DD-PBE0 on HSE06 geometries gives the Ge_i defect in Si (charge +1, spin 1/2, about C3v symmetry, nucleus: Si with 4 Si at 2.34 to 2.49 Å and 1 Ge at 2.46 Å, 2.46 Å from the atom with the most spin, mean of 3 alike) (remark: this charge is never the stable one; probably depends on the cell's size) an integrated spin magnetization in the atom's Voronoi volume of 0.035 electrons.